Simulation summary

baddeleyite-type HfO2, Ca_Hf–F_O pair, charge 0, spin 1/2, on the O site with 3 Hf at a mean 2.08 Å, about C1 symmetry, nucleus: F with 2 Hf at 2.09 to 2.22 Å and 1 Ca at 2.23 Å, part of the defect, 2.94 Å from the atom with the most spin by HSE06 (remark: this charge is never the stable one; in a test radical the isotropic part was over 25% off the all-electron value) -> principal value of A(¹⁹F) with the smallest magnitude -2.72 MHz, principal fluorine-19 hyperfine coupling of intermediate magnitude -2.93 MHz, principal value of A(¹⁹F) with the largest magnitude 6.32 MHz, core contribution to the ¹⁹F Fermi-contact hyperfine coupling -0.72 MHz